Computed values

We ran DFT-r2SCAN on Li2Re2CN2 in P6_3/mmc and found that its magnetic moment is 0.00 μB per atom.

When CeSnCl6 in P-31c is calculated with r2SCAN+rVV10, the volume is 29.0 Å³ per atom.